Computed values

With HSE, we obtain for a sheet of Zn2PBr [P3m1] (4 layers) a computed electronic band gap of 0.6 eV.
Calculations on the (010) face of YScIn2N4 [Cm] (thickness t = 5.0 Å) with GGA-PBEsol yield a computed electronic band gap of 0.0 eV.
With r2SCAN+rVV10, we obtain for WMoS3Te [P3m1] a computed maximum bandgap in the neighbourhood of the Fermi energy of 0.555 eV and a computed ε(lowest unoccupied) − ε(highest occupied) of 0.555 eV.
With GGA-PBEsol, we obtain for a film, in (001) orientation, of MoPt2 (t ≈ 12 Å, outermost Pt atoms replaced with Pd) a near-Fermi-level density of states (DOS, window half-width ≈ 0.2 eV) of 0.920 states/eV per atom.
Calculations on the (110) surface of CsCl-type RbBr [Pm-3m] (8.6 Å film) with PBE+D3 (remark: doubtful: it includes the strain energy of another functional's geometry) yield a surface formation energy of 0.3 J/m2.
With GGA-PBE, we obtain for the (100) surface of Ni2GeSi [P21] (4.7 Å film) a surface formation energy of 0.7 J/m2.
With PET-OMAD-S (machine-learned potential), we obtain for Ga2Al3As2P3 [Cm] a modulus of rigidity (Hill average) of 40.52 GPa, a VRH-averaged elastic modulus E of 103.0 GPa and a max. Γ phonon freq. (computed cell) of 430.6 cm^-1.
Calculations on the (11-20) face of LaYO3 (lanthanum yttrium oxide) [P3m1] (thickness t = 7.6 Å) with HSE06@PBE yield an electron affinity of 1.1 eV.
With GGA-PBEsol, we obtain for Al on the Zn site (site 1 of 2) in ordered Mg0.2Zn0.8O [C2/m] (1 in every 12 substituted) a lattice parameter a of 9.970 Å, a b-axis lattice constant of 3.006 Å, a lattice parameter c of 7.398 Å, a ⟨d⟩ from the doped site to its 6 NNs of 1.971 Å and a relative variation of the volume per atom of 0.865 %.
With LAK, we obtain for the (111) face of cuprite (copper(I) oxide) (thickness t = 9.8 Å) (remark: doubtful: it includes the strain energy of another functional's geometry) a surface formation energy of 0.8 J/m2.
Calculations on the (100) face of ordered HfGe0.5Si1.5 [C2] (thickness t = 6.6 Å) with r²SCAN yield a near-Fermi-level density of states (DOS, window half-width ≈ 0.2 eV) of 0.473 states/eV per atom.
With GGA-PBEsol, we obtain for a neutral Bi-on-Sb antisite defect in a sheet of SnBiSbTe4 (28-site supercell) an electron affinity of 4.4 eV.